- Mg2Zn3SSe4(11-20) surface (space group R3m, #160), 6.0 Å film: PBEsol surface energy 0.5 J/m2
- Ti2CoGa(1 1 0) surface (space group P4/mmm, #123), 7.8 Å film: PBEsol surface energy 1.9 J/m2
- In2AsSb (space group I-42d): HSE06 (remark: doubtful: it includes the strain energy of another functional's geometry) formation energy -0.3 eV/atom
- PdBiAs(0 0 1) surface (space group P213, #198), 12.7 Å film: PET-MAD-S 1.6 (machine-learned potential) surface energy 0.6 J/m2
- TiIrZn2 (space group F-43m), (110) surface, 12.9 Å film: HISS+SOC (remark: doubtful: it includes the strain energy of another functional's geometry) surface energy 1.7 J/m2
- SrMo6Se8 (space group R-3): r2SCAN density of states within about 0.4 eV of the Fermi level 0.379 states/eV per atom
- Mg7YZn5 (space group C2, #5), Cd substituting for Zn (12-fold site), 1 in 10: HSE06 density of states within about 0.4 eV of the Fermi level 0.273 states/eV per atom
- L12 Ag3In, vanadium substituting for Ag, 1 in 24: r²SCAN+D3(BJ) (remark: doubtful) substitution energy 0.8 eV